- La6As3PSe2 (C2/m): r2SCAN volume 29.0 Å³/atom
- ScPtCo2 (P4/mmm, #123): MN12-SX density of states within about 0.2 eV of the Fermi level 0.259 states/eV per atom, spin polarisation near the Fermi level -32.80 %, largest spin moment on one atom 1.882 μB
- Ba2Mg2As2O (I4/mmm, #139): LDA electron effective mass 0.15 m_e
- Li2Al2SiS6 (Cc): HSE06 volume 20.7 Å³/atom
- tetragonal BIT: rev-vdW-DF2 calculated smallest direct gap 2.364 eV
- S (elemental sulfur) (Cmcm, #63), at 3 GPa: HSE06+D3 longest distance from S to its first shell of neighbours 1.856 Å, change in volume -17.93 %
- CaYZn2Ga2 (P-3m1, #164): SevenNet-l3i5 (machine-learned potential) lowest optical phonon at the zone centre (negative if imaginary) 59.04 cm⁻¹
- SrGe3Te4 (Pm, #6): rVV10 onset of strong absorption (10 per μm) 1.038 eV, reflectance at 589 nm 55.60 %, refractive index at 589 nm 4.374, extinction coefficient at 589 nm 3.245, refractive index at 193 nm 1.106, extinction coefficient at 193 nm 1.720